When Cu on a Si site at the Si-terminated NiSi2(111)/Ti-terminated TiN(111) coincidence interface (one solute atom per 0.88 nm², with TiN strained -2.8% and -2.8% to fit a 7:12 surface-cell match at 10.9° rotation) is calculated with r2SCAN meta-GGA (remark: not checked against measurements; an idealized interface, with no sites tried inside the TiN), the segregation energy from a substitutional site in bulk NiSi2 (negative if bound) (most stable site) is 0.49 eV.